Relaxed structures from a DFT study of Sc on Ga's site at the perfect basal screw dislocation in GaN (P63mc)

They can include metastable forms and reference structures, such as a clean host or a free molecule. Learned potentials proposed many of the starting structures, and made any amorphous part.

The defect in the perfect supercell (Ga287N288Sc, charge +2), relaxed in r2SCAN:
576
Lattice="16.5425 -15.5511 0 16.5425 15.5511 0 0 0 12.7345" pbc="T T T"
N 18.381 -13.527 0.001
Ga 14.703 -12.965 0.001
N 14.704 -11.011 0
N 20.228 -10.997 0
Ga 12.865 -10.373 -0.001
Ga 18.381 -10.377 -0.001
N 12.866 -8.42 0
N 18.381 -8.42 0
N 23.895 -8.419 0
Ga 9.191 -7.781 0.001
Ga 14.704 -7.778 0.001
Ga 20.219 -7.781 0.001
N 9.193 -5.829 0
N 14.705 -5.826 0
N 20.218 -5.828 0
N 25.732 -5.828 0
Ga 7.354 -5.19 -0.001
Ga 12.867 -5.188 -0.001
Ga 18.38 -5.189 -0.001
Ga 23.894 -5.188 -0.001
N 7.356 -3.237 0
N 12.868 -3.236 0
N 18.381 -3.236 0
N 23.892 -3.236 0.001
N 29.404 -3.237 0.001
Ga 3.713 -2.615 0.001
Ga 9.195 -2.598 0.001
Ga 14.706 -2.597 0.001
Ga 20.218 -2.597 0.001
Ga 25.73 -2.597 0.001
N 3.799 -0.68 -0.001
N 9.201 -0.645 0
N 14.707 -0.644 0
N 20.218 -0.644 0
N 25.728 -0.645 0
N 31.242 -0.645 0
Sc 1.84 -0.049 -0.001
Ga 7.363 -0.007 -0.001
Ga 12.87 -0.005 -0.001
Ga 18.38 -0.005 -0.001
Ga 23.891 -0.005 -0.001
Ga 29.402 -0.006 0
N 7.356 1.946 0
N 12.869 1.948 0
N 18.381 1.948 0
N 23.893 1.948 0
N 29.406 1.947 0.001
Ga 3.687 2.604 0.001
Ga 9.194 2.586 0.001
Ga 14.706 2.587 0.001
Ga 20.218 2.587 0.001
Ga 25.731 2.586 0.001
N 9.192 4.539 0
N 14.706 4.54 0
N 20.218 4.54 0
N 25.732 4.539 0
Ga 7.354 5.179 -0.001
Ga 12.867 5.177 -0.001
Ga 18.38 5.18 -0.001
Ga 23.894 5.178 -0.001
N 12.866 7.129 0
N 18.381 7.133 0
N 23.896 7.129 0
Ga 9.191 7.77 0.001
Ga 14.703 7.767 0.001
Ga 20.218 7.774 0.001
N 14.7 9.718 0
N 20.218 9.729 0
Ga 12.864 10.361 -0.001
Ga 18.381 10.379 -0.001
N 18.382 12.35 0
Ga 14.7 12.952 0.001
N 15.619 -13.603 1.595
Ga 17.456 -12.946 1.6
N 11.946 -11.012 1.592
N 17.457 -10.997 1.599
Ga 15.619 -10.367 1.592
Ga 21.141 -10.367 1.593
N 10.11 -8.42 1.592
N 15.622 -8.416 1.592
N 21.139 -8.416 1.594
Ga 11.948 -7.781 1.593
Ga 17.462 -7.781 1.592
Ga 22.977 -7.779 1.593
N 6.438 -5.832 1.592
N 11.949 -5.828 1.592
N 17.462 -5.828 1.592
N 22.976 -5.827 1.592
Ga 10.111 -5.189 1.591
Ga 15.624 -5.189 1.591
Ga 21.137 -5.189 1.591
Ga 26.65 -5.189 1.591
N 4.607 -3.247 1.602
N 10.113 -3.237 1.592
N 15.625 -3.236 1.592
N 21.137 -3.236 1.592
N 26.648 -3.237 1.592
Ga 6.443 -2.599 1.596
Ga 11.951 -2.597 1.593
Ga 17.462 -2.597 1.593
Ga 22.974 -2.597 1.593
Ga 28.486 -2.598 1.594
N 6.465 -0.647 1.604
N 11.953 -0.645 1.592
N 17.462 -0.644 1.591
N 22.973 -0.644 1.591
N 28.483 -0.645 1.592
Ga 4.634 -0.008 1.602
Ga 10.116 -0.006 1.592
Ga 15.625 -0.005 1.591
Ga 21.136 -0.005 1.591
Ga 26.646 -0.005 1.591
Ga 32.135 -0.008 1.616
N 4.602 1.948 1.593
N 10.112 1.947 1.592
N 15.625 1.948 1.592
N 21.136 1.948 1.592
N 26.649 1.947 1.592
Ga 6.44 2.588 1.594
Ga 11.95 2.586 1.593
Ga 17.462 2.587 1.593
Ga 22.974 2.587 1.593
Ga 28.487 2.587 1.593
N 6.436 4.54 1.592
N 11.949 4.539 1.592
N 17.462 4.54 1.591
N 22.975 4.539 1.592
Ga 10.11 5.178 1.591
Ga 15.624 5.179 1.591
Ga 21.137 5.179 1.59
Ga 26.651 5.178 1.591
N 10.109 7.131 1.592
N 15.625 7.132 1.593
N 21.138 7.132 1.591
Ga 11.947 7.769 1.593
Ga 17.462 7.774 1.591
Ga 22.978 7.768 1.593
N 11.945 9.722 1.592
N 17.462 9.729 1.59
Ga 15.617 10.355 1.592
Ga 21.142 10.355 1.595
N 15.609 12.304 1.595
Ga 17.444 12.936 1.621
N 0.857 -0.68 1.692
N 18.38 -13.603 3.187
Ga 14.699 -12.963 3.187
N 14.702 -11.01 3.185
N 20.219 -11.011 3.183
Ga 12.864 -10.372 3.184
Ga 18.381 -10.367 3.186
N 12.866 -8.42 3.184
N 18.382 -8.415 3.186
N 23.895 -8.42 3.184
Ga 9.191 -7.781 3.185
Ga 14.704 -7.779 3.186
Ga 20.22 -7.778 3.186
N 9.193 -5.829 3.184
N 14.705 -5.827 3.184
N 20.219 -5.826 3.184
N 25.731 -5.829 3.184
Ga 7.355 -5.191 3.184
Ga 12.867 -5.189 3.183
Ga 18.38 -5.189 3.183
Ga 23.894 -5.189 3.183
N 7.359 -3.239 3.187
N 12.869 -3.236 3.184
N 18.38 -3.236 3.184
N 23.892 -3.236 3.184
N 29.401 -3.239 3.186
Ga 3.679 -2.599 3.186
Ga 9.197 -2.598 3.186
Ga 14.707 -2.597 3.185
Ga 20.218 -2.597 3.185
Ga 25.73 -2.597 3.185
N 3.678 -0.644 3.183
N 9.204 -0.646 3.187
N 14.708 -0.644 3.183
N 20.218 -0.644 3.183
N 25.728 -0.645 3.184
N 31.218 -0.647 3.2
Ga 1.831 -0.008 3.214
Ga 7.37 -0.004 3.191
Ga 12.87 -0.005 3.183
Ga 18.38 -0.005 3.182
Ga 23.891 -0.005 3.183
Ga 29.391 -0.004 3.19
N 7.358 1.949 3.186
N 12.869 1.947 3.184
N 18.381 1.948 3.184
N 23.892 1.947 3.184
N 29.403 1.949 3.186
Ga 3.678 2.586 3.184
Ga 9.195 2.588 3.186
Ga 14.706 2.587 3.184
Ga 20.218 2.587 3.184
Ga 25.731 2.587 3.185
N 9.193 4.54 3.184
N 14.705 4.539 3.183
N 20.218 4.54 3.183
N 25.732 4.539 3.183
Ga 7.354 5.179 3.183
Ga 12.867 5.178 3.183
Ga 18.38 5.179 3.182
Ga 23.894 5.178 3.183
N 12.866 7.13 3.184
N 18.38 7.132 3.183
N 23.895 7.13 3.185
Ga 9.191 7.77 3.185
Ga 14.704 7.768 3.186
Ga 20.22 7.767 3.186
N 14.701 9.719 3.186
N 20.221 9.718 3.186
Ga 12.863 10.36 3.184
Ga 18.383 10.355 3.187
N 18.386 12.303 3.195
Ga 14.696 12.952 3.188
N 15.622 -13.604 4.776
Ga 17.46 -12.962 4.778
N 11.945 -11.011 4.776
N 17.461 -11.01 4.776
Ga 15.622 -10.372 4.775
Ga 21.138 -10.373 4.774
N 10.11 -8.42 4.776
N 15.624 -8.419 4.776
N 21.138 -8.42 4.776
Ga 11.948 -7.781 4.777
Ga 17.462 -7.779 4.777
Ga 22.976 -7.781 4.777
N 6.435 -5.829 4.776
N 11.949 -5.829 4.775
N 17.462 -5.827 4.776
N 22.975 -5.828 4.775
Ga 10.111 -5.19 4.775
Ga 15.624 -5.188 4.775
Ga 21.137 -5.188 4.775
Ga 26.649 -5.19 4.775
N 4.599 -3.237 4.777
N 10.114 -3.237 4.777
N 15.625 -3.236 4.776
N 21.136 -3.236 4.776
N 26.647 -3.238 4.777
Ga 6.437 -2.598 4.777
Ga 11.951 -2.597 4.777
Ga 17.463 -2.597 4.776
Ga 22.974 -2.597 4.777
Ga 28.484 -2.598 4.778
N 0.914 -0.647 4.796
N 6.439 -0.645 4.776
N 11.954 -0.645 4.776
N 17.463 -0.644 4.775
N 22.972 -0.644 4.775
N 28.476 -0.646 4.78
Ga 4.6 -0.006 4.775
Ga 10.118 -0.005 4.777
Ga 15.626 -0.005 4.774
Ga 21.135 -0.005 4.774
Ga 26.642 -0.005 4.777
Ga 32.16 -0.008 4.778
N 4.598 1.947 4.776
N 10.114 1.948 4.777
N 15.625 1.947 4.775
N 21.136 1.948 4.775
N 26.647 1.948 4.777
Ga 6.436 2.587 4.777
Ga 11.951 2.587 4.777
Ga 17.463 2.587 4.776
Ga 22.974 2.586 4.776
Ga 28.486 2.587 4.778
N 6.434 4.54 4.775
N 11.949 4.539 4.775
N 17.462 4.539 4.775
N 22.975 4.539 4.775
Ga 10.111 5.178 4.775
Ga 15.624 5.177 4.775
Ga 21.137 5.177 4.775
Ga 26.65 5.178 4.775
N 10.109 7.131 4.776
N 15.623 7.129 4.776
N 21.139 7.129 4.776
Ga 11.947 7.769 4.777
Ga 17.461 7.768 4.777
Ga 22.977 7.769 4.777
N 11.945 9.722 4.776
N 17.46 9.719 4.777
Ga 15.622 10.361 4.775
Ga 21.139 10.361 4.775
N 15.622 12.313 4.776
Ga 17.461 12.952 4.781
N 18.382 -13.601 6.368
Ga 14.702 -12.965 6.369
N 14.703 -11.012 6.367
N 20.219 -11.011 6.367
Ga 12.865 -10.373 6.366
Ga 18.381 -10.372 6.366
N 12.867 -8.42 6.368
N 18.381 -8.419 6.368
N 23.895 -8.42 6.368
Ga 9.191 -7.781 6.368
Ga 14.705 -7.78 6.368
Ga 20.219 -7.781 6.368
N 9.192 -5.829 6.367
N 14.706 -5.828 6.367
N 20.218 -5.828 6.367
N 25.731 -5.829 6.367
Ga 7.354 -5.189 6.366
Ga 12.868 -5.189 6.366
Ga 18.381 -5.188 6.366
Ga 23.893 -5.189 6.366
N 7.357 -3.237 6.367
N 12.87 -3.237 6.367
N 18.381 -3.236 6.368
N 23.891 -3.237 6.368
N 29.405 -3.237 6.368
Ga 3.678 -2.598 6.368
Ga 9.194 -2.598 6.368
Ga 14.707 -2.597 6.368
Ga 20.218 -2.596 6.368
Ga 25.728 -2.598 6.368
N 3.679 -0.645 6.367
N 9.196 -0.645 6.367
N 14.709 -0.644 6.367
N 20.218 -0.644 6.367
N 25.724 -0.645 6.367
N 31.238 -0.646 6.367
Ga 1.84 -0.003 6.367
Ga 7.357 -0.005 6.366
Ga 12.872 -0.005 6.366
Ga 18.38 -0.005 6.366
Ga 23.888 -0.005 6.367
Ga 29.401 -0.006 6.367
N 7.356 1.948 6.367
N 12.87 1.947 6.367
N 18.38 1.948 6.368
N 23.891 1.947 6.368
N 29.405 1.947 6.368
Ga 3.678 2.587 6.368
Ga 9.193 2.587 6.368
Ga 14.707 2.586 6.368
Ga 20.218 2.586 6.368
Ga 25.729 2.587 6.368
N 9.191 4.539 6.367
N 14.705 4.538 6.367
N 20.219 4.538 6.367
N 25.731 4.539 6.367
Ga 7.353 5.178 6.366
Ga 12.867 5.178 6.366
Ga 18.381 5.177 6.366
Ga 23.893 5.178 6.366
N 12.866 7.13 6.368
N 18.381 7.129 6.368
N 23.895 7.13 6.368
Ga 9.19 7.77 6.368
Ga 14.704 7.77 6.368
Ga 20.22 7.769 6.368
N 14.703 9.722 6.367
N 20.22 9.721 6.367
Ga 12.864 10.361 6.366
Ga 18.381 10.359 6.366
N 18.383 12.31 6.367
Ga 14.701 12.953 6.369
N 0.914 -0.647 7.939
N 15.622 -13.604 7.959
Ga 17.461 -12.962 7.958
N 11.945 -11.011 7.958
N 17.461 -11.01 7.958
Ga 15.622 -10.372 7.958
Ga 21.138 -10.373 7.958
N 10.11 -8.42 7.959
N 15.624 -8.419 7.96
N 21.138 -8.42 7.959
Ga 11.948 -7.781 7.96
Ga 17.462 -7.779 7.96
Ga 22.976 -7.781 7.96
N 6.435 -5.829 7.958
N 11.949 -5.829 7.959
N 17.462 -5.827 7.959
N 22.975 -5.828 7.959
Ga 10.111 -5.19 7.958
Ga 15.624 -5.188 7.958
Ga 21.137 -5.188 7.958
Ga 26.649 -5.19 7.958
N 4.599 -3.237 7.958
N 10.114 -3.237 7.958
N 15.625 -3.236 7.959
N 21.136 -3.236 7.96
N 26.647 -3.238 7.959
Ga 6.437 -2.598 7.959
Ga 11.951 -2.597 7.959
Ga 17.463 -2.597 7.96
Ga 22.974 -2.597 7.96
Ga 28.484 -2.598 7.959
N 6.439 -0.645 7.957
N 11.954 -0.645 7.957
N 17.463 -0.644 7.959
N 22.972 -0.644 7.96
N 28.476 -0.646 7.955
Ga 4.6 -0.006 7.957
Ga 10.118 -0.005 7.955
Ga 15.626 -0.005 7.958
Ga 21.135 -0.005 7.959
Ga 26.642 -0.005 7.957
Ga 32.16 -0.008 7.955
N 4.598 1.947 7.959
N 10.114 1.948 7.958
N 15.625 1.947 7.96
N 21.136 1.948 7.96
N 26.647 1.948 7.959
Ga 6.436 2.587 7.96
Ga 11.951 2.587 7.96
Ga 17.463 2.587 7.96
Ga 22.974 2.586 7.96
Ga 28.486 2.588 7.959
N 6.434 4.54 7.959
N 11.949 4.539 7.958
N 17.462 4.539 7.959
N 22.975 4.539 7.959
Ga 10.111 5.178 7.958
Ga 15.624 5.177 7.958
Ga 21.137 5.177 7.958
Ga 26.65 5.178 7.958
N 10.109 7.131 7.959
N 15.623 7.129 7.959
N 21.139 7.129 7.959
Ga 11.947 7.769 7.96
Ga 17.461 7.768 7.96
Ga 22.977 7.769 7.96
N 11.945 9.722 7.958
N 17.46 9.719 7.957
Ga 15.622 10.361 7.958
Ga 21.14 10.361 7.957
N 15.622 12.313 7.959
Ga 17.461 12.952 7.956
N 18.381 -13.603 9.549
Ga 14.7 -12.963 9.55
N 14.702 -11.011 9.55
Ga 12.864 -10.372 9.549
Ga 18.381 -10.367 9.547
N 18.382 -8.416 9.55
Ga 7.355 -5.191 9.549
Ga 12.867 -5.189 9.55
Ga 23.894 -5.189 9.55
N 7.36 -3.239 9.548
N 29.402 -3.239 9.55
Ga 9.197 -2.598 9.55
N 9.204 -0.646 9.546
N 31.219 -0.647 9.535
Ga 1.831 -0.008 9.519
Ga 7.37 -0.004 9.541
Ga 12.87 -0.005 9.549
Ga 29.391 -0.004 9.544
N 7.358 1.949 9.549
Ga 7.354 5.179 9.549
Ga 23.894 5.178 9.55
N 14.702 9.719 9.549
N 20.221 9.717 9.548
Ga 12.863 10.36 9.549
Ga 18.383 10.355 9.546
N 18.386 12.303 9.54
Ga 14.696 12.952 9.549
N 20.219 -11.011 9.551
N 12.866 -8.42 9.551
N 23.895 -8.42 9.551
Ga 9.191 -7.781 9.552
Ga 14.704 -7.779 9.551
Ga 20.22 -7.778 9.551
N 9.193 -5.829 9.55
N 14.705 -5.827 9.55
N 20.219 -5.826 9.55
N 25.731 -5.829 9.551
Ga 18.38 -5.189 9.55
N 12.869 -3.236 9.551
N 18.38 -3.236 9.551
N 23.892 -3.236 9.551
Ga 3.679 -2.599 9.55
Ga 14.707 -2.597 9.552
Ga 20.218 -2.597 9.552
Ga 25.73 -2.597 9.552
N 3.678 -0.644 9.551
N 14.708 -0.644 9.551
N 20.218 -0.644 9.551
N 25.728 -0.645 9.551
Ga 18.38 -0.005 9.55
Ga 23.891 -0.005 9.55
N 12.869 1.947 9.551
N 18.381 1.948 9.552
N 23.892 1.947 9.552
N 29.403 1.948 9.55
Ga 3.678 2.586 9.552
Ga 9.195 2.587 9.551
Ga 14.706 2.587 9.552
Ga 20.218 2.587 9.552
Ga 25.731 2.587 9.552
N 9.193 4.54 9.55
N 14.705 4.539 9.551
N 20.218 4.54 9.551
N 25.732 4.539 9.551
Ga 12.867 5.178 9.55
Ga 18.38 5.179 9.55
N 12.866 7.13 9.551
N 18.38 7.132 9.552
N 23.895 7.13 9.551
Ga 9.191 7.77 9.552
Ga 14.704 7.768 9.551
Ga 20.22 7.767 9.551
N 0.857 -0.68 11.042
N 15.619 -13.603 11.14
Ga 17.456 -12.946 11.136
N 11.946 -11.012 11.143
N 17.457 -10.997 11.136
Ga 15.619 -10.367 11.141
Ga 21.142 -10.367 11.139
N 10.11 -8.42 11.143
N 15.622 -8.416 11.143
N 21.139 -8.416 11.142
Ga 11.948 -7.781 11.144
Ga 17.462 -7.781 11.144
Ga 22.977 -7.779 11.143
N 6.438 -5.832 11.142
N 11.949 -5.828 11.142
N 17.462 -5.828 11.143
N 22.976 -5.827 11.143
Ga 10.111 -5.189 11.141
Ga 15.624 -5.189 11.142
Ga 21.137 -5.189 11.142
Ga 26.65 -5.189 11.142
N 4.607 -3.248 11.133
N 10.113 -3.237 11.142
N 15.625 -3.236 11.143
N 21.137 -3.236 11.143
N 26.648 -3.237 11.143
Ga 6.443 -2.599 11.139
Ga 11.951 -2.597 11.143
Ga 17.462 -2.597 11.144
Ga 22.974 -2.597 11.144
Ga 28.486 -2.598 11.143
N 6.466 -0.647 11.13
N 11.953 -0.645 11.142
N 17.462 -0.644 11.143
N 22.973 -0.644 11.143
N 28.483 -0.645 11.143
Ga 4.634 -0.008 11.13
Ga 10.116 -0.006 11.14
Ga 15.625 -0.005 11.142
Ga 21.136 -0.005 11.142
Ga 26.646 -0.005 11.142
Ga 32.136 -0.008 11.119
N 4.602 1.948 11.142
N 10.112 1.947 11.142
N 15.625 1.948 11.143
N 21.136 1.948 11.143
N 26.649 1.947 11.143
Ga 6.44 2.588 11.142
Ga 11.95 2.586 11.143
Ga 17.462 2.587 11.144
Ga 22.974 2.587 11.144
Ga 28.487 2.587 11.144
N 6.436 4.541 11.142
N 11.949 4.539 11.142
N 17.462 4.54 11.143
N 22.975 4.539 11.143
Ga 10.11 5.178 11.142
Ga 15.624 5.179 11.142
Ga 21.137 5.179 11.142
Ga 26.651 5.178 11.142
N 10.109 7.131 11.143
N 15.625 7.132 11.143
N 21.138 7.132 11.144
Ga 11.947 7.769 11.144
Ga 17.463 7.774 11.145
Ga 22.978 7.768 11.144
N 11.945 9.722 11.143
N 17.462 9.729 11.144
Ga 15.617 10.355 11.141
Ga 21.142 10.355 11.137
N 15.609 12.303 11.141
Ga 17.444 12.935 11.115
